Formula, Symmetry, System, Functional, Remark, Quadrupole coupling eQVzz/h of ¹⁷O [MHz], Net spin on the atom (in its Voronoi cell) [electrons]
baddeleyite-type HfO2, -, "Y(Hf)–Ta(Hf), charge +1, spin 1/2, about C1 symmetry, nucleus: O with 1 Ta at 1.90 Å, 1 Hf at 2.18 Å and 1 Y at 2.21 Å, 2.88 Å from the atom with the most spin", r2SCAN on HSE06 geometries, -, -0.66, 0.026
theta-Al2O3, C2/m, "F on O's site next to Ga on Al's site, charge 0, spin 1/2, on the Al site with 4 O at a mean 1.77 Å and the O site with 3 Al at a mean 1.83 Å, about Cs symmetry, nucleus: O with 3 Al at 1.73 to 1.88 Å, 4.11 Å from the atom with the most spin", r2SCAN on HSE06 geometries, this charge is never the stable one, 2.51, 0.005